Simulation summary

At the PBEsol level, a periodic (111) heterostructure of alternating SrTiO3 and CaTiO3 perovskite layers (1:3 cation layers per repeat, no external stress) (remark: not checked against measurements) shows a ΔE_f w.r.t. 0.25 SrTiO3 + 0.75 CaTiO3 (both perovskite) of 45.0 meV per formula unit.